DFT results

[AM05] δ-Al3Ni2, +2.25% shear strain between [0001] and [11-20]: density of states within about 0.2 eV of the Fermi level = 0.266 states/eV per atom
[WC] TiNbSi2 (C2/m): density of states within about 0.2 eV of the Fermi level = 0.565 states/eV per atom, mean Fermi velocity = 4.680 10⁵ m/s
[DFT (r2SCAN)] Fe2Ni3Cu (P4/mmm): density of states within about 0.2 eV of the Fermi level = 0.643 states/eV per atom, spin polarisation near the Fermi level = -57.68 %, shear modulus (Hill average) = 77.50 GPa, Young's modulus (Hill average) = 205.0 GPa, elastic constant C11 = 323.7 GPa, elastic constant C12 = 82.40 GPa
[mBEEF] MgPt2Ni (Cmmm), +2.25% shear strain between [010] and [100]: density of states within about 0.2 eV of the Fermi level = 0.528 states/eV per atom, mean Fermi velocity = 4.924 10⁵ m/s, spin polarisation near the Fermi level = -35.71 %, largest spin moment on one atom = 0.908 μB, energy relative to the unstrained cell = 2.730 meV/atom, shear stress = 2.751 GPa
[DFT-PBEsol] TiAuZn2 (P4/mmm): density of states within about 0.2 eV of the Fermi level = 0.924 states/eV per atom, mean Fermi velocity = 3.653 10⁵ m/s, shear modulus (Hill average) = 41.16 GPa, Young's modulus (Hill average) = 111.8 GPa, elastic constant C11 = 158.8 GPa, elastic constant C12 = 132.0 GPa
[r2SCAN+SOC] RhCu (Pm-3m): density of states within about 0.2 eV of the Fermi level = 0.780 states/eV per atom, largest spin moment on one atom = 0.982 μB, largest orbital moment on one atom, in size = 0.085 μB
[DFT (LDA)] W4Pt (R-3m), on the lattice of V4Pt: density of states within about 0.2 eV of the Fermi level = 0.780 states/eV per atom
[LDA (VWN)] Ti3RuAg4 (P4/mmm), on the lattice of Ti3RuPd4: density of states within about 0.2 eV of the Fermi level = 0.801 states/eV per atom, spin polarisation near the Fermi level = -1.51 %, largest spin moment on one atom = 0.281 μB
[DFT-PBEsol] CrMn2Si (Fm-3m), on the lattice of WMn2Si: density of states within about 0.2 eV of the Fermi level = 0.995 states/eV per atom, mean Fermi velocity = 1.866 10⁵ m/s, spin polarisation near the Fermi level = -54.29 %, largest spin moment on one atom = 0.504 μB
[DFT-PBEsol] LaCoAl5 (P4/mmm): density of states within about 0.2 eV of the Fermi level = 0.278 states/eV per atom
[HISS] CrB-type ZrSi: density of states within about 0.2 eV of the Fermi level = 0.202 states/eV per atom
[optB88-vdW] Ag4Cu (I4/mmm): density of states within about 0.2 eV of the Fermi level = 0.276 states/eV per atom
[HSE03] CaCuGeSi2 (I4mm), on the lattice of CaPtGeSi2: density of states within about 0.2 eV of the Fermi level = 0.189 states/eV per atom
[DFT (r2SCAN)] Hf4GaSi (I422): density of states within about 0.2 eV of the Fermi level = 0.650 states/eV per atom, Drude plasma energy (mean over directions) = 3.873 eV, Drude plasma energy (in the basal plane) = 3.133 eV, Drude plasma energy (along c) = 5.036 eV, resistivity times mean free path, ρλ (mean over directions) = 14.79 10⁻¹⁶ Ω m², resistivity times mean free path, ρλ (in the basal plane) = 21.92 10⁻¹⁶ Ω m²
[r2SCAN+rVV10] TiVCo2Bi2 (P-4m2) (remark: doubtful): density of states within about 0.2 eV of the Fermi level = 0.394 states/eV per atom, spin polarisation near the Fermi level = 99.32 %, largest spin moment on one atom = 1.923 μB
[DFT-PBEsol] Hf4AsGeN2 (P-6m2): density of states within about 0.2 eV of the Fermi level = 0.280 states/eV per atom
[r2SCAN+SOC] WMoN (Imma): density of states within about 0.2 eV of the Fermi level = 0.488 states/eV per atom
[rSCAN] BaAu2AgZn2 (P-3m1): density of states within about 0.2 eV of the Fermi level = 0.280 states/eV per atom
[hybrid DFT (HSE06)] ZnAg3 (Pmmm), on the lattice of MgAg3: density of states within about 0.2 eV of the Fermi level = 0.252 states/eV per atom, mean Fermi velocity = 12.40 10⁵ m/s
[r2SCAN+rVV10] CoNiRu4 (P4/mmm): density of states within about 0.2 eV of the Fermi level = 1.120 states/eV per atom
[HSEsol] Ca2Al2In (Immm), on the lattice of Ca2Zn2In: density of states within about 0.2 eV of the Fermi level = 0.508 states/eV per atom
[DFT-PBEsol] ZrNb3C3 (R3m), at 1.5 GPa (remark: doubtful: the average over energy may be far from the value at the Fermi level itself, and can even change the other way): density of states within about 0.2 eV of the Fermi level = 0.611 states/eV per atom
[hybrid DFT (HSE06)] Y4AsP2Se (P2/m), -1.5% biaxial strain in the (001) plane: density of states within about 0.2 eV of the Fermi level = 0.194 states/eV per atom, energy relative to the unstrained cell = 5.653 meV/atom, mean in-plane stress, positive in tension = -2.602 GPa
[hybrid DFT (HSE06)] Zr3Cu2NiGa3 (P-62m): density of states within about 0.2 eV of the Fermi level = 0.336 states/eV per atom